Calculated properties

- ScHf2Hg2 in I4/mmm: r²SCAN ΔHf -0.29 eV atom⁻¹
- K₂SbCl₆ in P-1, no. 2: HSEsol ΔHf -1.43 eV atom⁻¹
- VMoO5 in P4/nmm: r²SCAN+U ΔHf -2.15 eV atom⁻¹
- CrSeI in Pmmn, no. 59: r²SCAN+rVV10 ΔHf -0.74 eV atom⁻¹
- EuCO₃ in R-3c, no. 167: r²SCAN+rVV10 ΔHf -2.37 eV atom⁻¹
- In₄Ba₅Te₄S₇ in Imm2, no. 44: HSEsol ΔHf -1.50 eV atom⁻¹
- Ag₄Cl₅F₃ in Pm, no. 6: PBEsol ΔHf -0.64 eV atom⁻¹
- Mn₃AgRbSe₄ in P2, no. 3: r²SCAN+rVV10 ΔHf -0.90 eV atom⁻¹
- ZnRbSb in P6₃/mmc, no. 194: HSEsol ΔHf -0.46 eV atom⁻¹
- Hf2N2Te in P-3m1: r²SCAN ΔHf -1.63 eV atom⁻¹
- CuBiOTe in P4/nmm, no. 129: r²SCAN+D4 ΔHf -0.62 eV atom⁻¹
- TaLi₂NaO₄ in Pmn2₁, no. 31: r²SCAN ΔHf -2.60 eV atom⁻¹
- CoTe2O5 in P-421m: r²SCAN+U ΔHf -1.09 eV atom⁻¹
- CdSr₂P₂ in Cmc2₁, no. 36: HSEsol ΔHf -1.03 eV atom⁻¹
- CoBaO₃ in R-3m, no. 166: r²SCAN ΔHf -1.98 eV atom⁻¹
- LaNaS₂ in P4/mmm, no. 123: HSE06 ΔHf -1.97 eV atom⁻¹
- ZnMgP₄ in P2₁/c, no. 14: r²SCAN+rVV10 ΔHf -0.39 eV atom⁻¹
- ZnLi₂S₂ in P-4m2, no. 115: r²SCAN+rVV10 ΔHf -1.18 eV atom⁻¹
- BeAlSiO4F in Cc: r²SCAN ΔHf -3.21 eV atom⁻¹
- Sn₂V₃Se₂ in R-3m, no. 166, without spin polarization: r²SCAN ΔHf -0.36 eV atom⁻¹
- M-fergusonite NbPrO₄: r²SCAN ΔHf -3.38 eV atom⁻¹
- CuLu₂Se₃Br in P3m1, no. 156: r²SCAN+rVV10 ΔHf -1.61 eV atom⁻¹
- TiTaCo2 in Fm-3m: PBE ΔHf -0.26 eV atom⁻¹
- ε-NbN in P6₃/mmc, no. 194: r²SCAN ΔHf -1.20 eV atom⁻¹ [observed: NbN (phase not stated): formation enthalpy -59 kcal/mol (298 K)]
- CaZr3Se6Cl2 in R-3m: r²SCAN+rVV10 ΔHf -1.86 eV atom⁻¹
- Sn₂ZnYb₂Li in P-6m2, no. 187: r²SCAN ΔHf -0.60 eV atom⁻¹
- AlCu₃Li₂ in Pmmm, no. 47: r²SCAN ΔHf -0.07 eV atom⁻¹
- Pd2HgSb2 in P3m1, no spin: r²SCAN+rVV10 ΔHf -0.30 eV atom⁻¹
- Be₂NiW₂Si in Cmcm, no. 63: r²SCAN ΔHf -0.44 eV atom⁻¹
- L21 InPd₂Y: r²SCAN ΔHf -0.87 eV atom⁻¹
- Ta2W8Al5 in Cmmm, no spin: PBE ΔHf -0.08 eV atom⁻¹
- TiIrAl in Pnma: r²SCAN ΔHf -0.89 eV atom⁻¹